First-principles data

- diamond cubic Si [Fd-3m], Ge on Si's site next to interstitial H, charge +1: DFT (r2SCAN) (remark: such values missed their lab check; one k-point can split like atoms by about 0.3 eV; the frozen core may make Si's shifts 10 to 20% too large) initial-state Si 2p binding-energy shift from the perfect crystal (one atom 2.4 Å from the defect's centre) 0.87 eV, initial-state Si 2p binding-energy shift from the perfect crystal (mean over 2 atoms 2.6 Å from the defect's centre) 0.46 eV, initial-state Si 2p binding-energy shift from the perfect crystal (one atom 2.7 Å from the defect's centre) 0.47 eV, initial-state Si 2p binding-energy shift from the perfect crystal (mean over 3 atoms 3.6 Å from the defect's centre) 0.35 eV, initial-state Si 2p binding-energy shift from the perfect crystal (mean over 4 atoms 3.9 Å from the defect's centre) 0.31 eV, initial-state Si 2p binding-energy shift from the perfect crystal (mean over 3 atoms 4.2 Å from the defect's centre) 0.27 eV
- single gas-phase pair of neutral P and V atoms, lowest electronic state found, spin-unrestricted: scalar-relativistic r2SCAN net number of unpaired spins (0.45 Å apart) 0.00, net number of unpaired spins (0.5 Å apart) 0.00, net number of unpaired spins (0.7 Å apart) 4, net number of unpaired spins (0.8 Å apart) 2, net number of unpaired spins (0.9 Å apart) 4, net number of unpaired spins (1 Å apart) 4
- monoclinic hafnium(IV) oxide, complex of a substitutional tin impurity at the hafnium site and the nitrogen interstitial (Sn_Hf–N_i), charge +3: DFT (r2SCAN) (remark: such values missed their lab check) initial-state O 1s binding-energy shift from the perfect crystal (one atom 2.1 Å from the defect's centre, the 4th highest in value of 4 sorts there) 0.72 eV, initial-state O 1s binding-energy shift from the perfect crystal (one atom 2.1 Å from the defect's centre, the 3rd highest in value of 4 sorts there) 0.92 eV, initial-state O 1s binding-energy shift from the perfect crystal (one atom 2.1 Å from the defect's centre, the 2nd highest in value of 4 sorts there) 2.49 eV, initial-state O 1s binding-energy shift from the perfect crystal (one atom 2.1 Å from the defect's centre, the highest in value of 4 sorts there) 2.93 eV, initial-state O 1s binding-energy shift from the perfect crystal (one atom 2.2 Å from the defect's centre, the lower in value of 2 sorts there) 1.05 eV, initial-state O 1s binding-energy shift from the perfect crystal (one atom 2.2 Å from the defect's centre, the higher in value of 2 sorts there) 2.66 eV
- hydroxylated α-cristobalite SiO2(101) with 4.9 single silanols per nm², reaction O-HfCl3* + H2O → O-HfCl2(OH)* + HCl (co-reactant's ligand exchange; following O-H* + HfCl4 → O-HfCl3* + HCl; the grafted Hf is bonded to one O and one OH of the surface), 1.63 nm² cell: r2SCAN+rVV10 Bader charge of the reacting Hf atom at the transition state 2.61 e, Bader charge of the reacting Cl atom at the transition state -0.34 e, Bader charge of the reacting O atom at the transition state -1.28 e, Bader charge of the reacting H atom at the transition state 0.36 e
- N on O's site in amorphous In-Ga-Zn oxide (In:Ga:Zn = 5:1:6), at an O site originally bonded to In at 2.14 Å, In at 2.20 Å, In at 2.21 Å: hybrid DFT (HSE06) (remark: a learned potential made the glass; not checked against measurements, and a related check on crystals missed; a single hole may be bound too weakly; one site in one model) transition level below conduction band (+1/0) -0.10 eV, transition level below conduction band (0/-1) 0.51 eV, transition level above valence band (+1/0) 2.27 eV, transition level above valence band (0/-1) 1.66 eV
- Mo(110)/m-HfO2(010)/Mo(110) stack with 5.6 extra O atoms per nm², O atom (bonded to 4 Hf at 2.12 to 2.24 Å; 4.3 Å into the monoclinic HfO2(010) from the electrode's outer plane) in a stack: LAK ΔSCF on r2SCAN geometries (remark: atoms' shifts narrowly missed their lab check; one small model of the interface; the oxide's binding energies are probably too high) core-level O 1s binding energy (from the Fermi level, calibrated to one measured line) 531.08 eV
- pentatitanium trisilicide(10-10) slab [P6_3/mcm, hexagonal], outer planes as cut: Si2/Si2/Ti2/Ti2 at depths of 0.0/1.4/1.8/2.3 Å: r2SCAN+rVV10//rev-vdW-DF2 (remark: not checked against measurements) surface energy (at mid-range chemical potentials) 3.98 J/m2
- vacancy-compensated Gd-doped Pca2₁ ZrO2, Gd on 6.25% of cation sites and vacancies on 1.56% of O sites, (111) film at 0% biaxial strain, one quasi-random Zr30Gd2O63 cell, single domain, axis 1 the long one and 3 along the polarization as counted from fluorite: DFT (PBEsol) (remark: not checked against measurements) elastic constant C11 343 GPa, elastic constant C22 366 GPa, elastic constant C33 370 GPa, elastic constant C23 130 GPa, elastic constant C13 115 GPa, elastic constant C12 144 GPa
- gas-phase reaction TaCl4(OH) → TaCl4 + OH: a collision-limit estimate on CCSD(T)//PBE0-D3(BJ) (remark: not checked against measurements) log10 of an upper bound on the high-pressure rate constant in s⁻¹ (200 °C) -28.7, log10 of an upper bound on the high-pressure rate constant in s⁻¹ (300 °C) -20.6, log10 of an upper bound on the high-pressure rate constant in s⁻¹ (400 °C) -14.9
- cubic calcium difluoride, substitutional phosphorus impurity at the calcium site (P_Ca): DFT (r2SCAN) (remark: this charge state isn't settled) distance from the P atom to its nearest neighbour, F (charge -1) 2.03 Å, displacement of the P atom from the lattice site (charge -1) 1.14 Å, distance from the P atom to its nearest neighbour, F (charge -2) 1.80 Å, displacement of the P atom from the lattice site (charge -2) 1.06 Å, distance from the P atom to its nearest neighbour, F (charge -3) 2.15 Å, displacement of the P atom from the lattice site (charge -3) 1.29 Å
- gas-phase dissociation MoO2Cl2(NMe3)⁺ (in loosely held pieces) → MoO2Cl2⁺ + NMe3: ωB97M-V//ωB97X-D3(BJ) (remark: not checked against measurements) dissociation energy at 0 K 4.32 eV
- Si0.5Ge0.5 (001) surface, 2×1 reconstruction, no adsorbates, reaction PH3(g) → PH2* + H* (dissociative adsorption) at the two atoms of one dimer (bare Si and bare Si), 2.46 nm² cell: r2SCAN+rVV10 (remark: one random arrangement of the alloy) length of the new P-Si bond in the product 2.27 Å, length of the new H-Si bond in the product 1.49 Å